First-principles data

Crystal & Symmetry & Theory & Absorption of a small sphere in water (400 to 700 nm) [μm²/μm³] & Absorption of a small sphere in water (700 to 1350 nm) [μm²/μm³] \\
\hline
Sc2GeSe & R-3m & DFT-r2SCAN & 16 & 5.3 \\
MgHfPt & Pnma & DFT-r2SCAN & 17 & 7.3 \\
MnNiCuGa & F-43m & DFT-r2SCAN & 22 & 6.9 \\
MgIrSn & P4/nmm & DFT-r2SCAN & 17 & 7.2 \\
HoNiC2 & Amm2 & DFT-r2SCAN & 15 & 7.3 \\
Sc4AgZnAl2 & R-3m & DFT-r2SCAN & 18 & 4.9 \\
SrIrAl4Si2 & P4/mmm & DFT-r2SCAN & 12 & 5.7 \\
ScMg2Rh5P2 & P4/mbm & DFT-r2SCAN & 17 & 5.0 \\
Mg2Zn17 & R-3m & DFT-r2SCAN & 6.3 & 2.1 \\
Mn5Rh3 & Cmmm & DFT-r2SCAN & 10 & 3.3 \\
Ca2CuGa3Ge4 & P-4m2 & DFT-r2SCAN & 12 & 4.3 \\
MgPt7In2P2 & I4/mmm & DFT-r2SCAN & 16 & 4.5 \\
Ca4Ag3 & R-3m & DFT-r2SCAN & 56 & 4.3 \\
LaScAu2 & P4/mmm & DFT-r2SCAN & 24 & 6.9 \\
V4CN & P21/c & DFT-r2SCAN & 11 & 4.4 \\
CaCuZnGa2 & I-4m2 & DFT-r2SCAN & 23 & 5.9 \\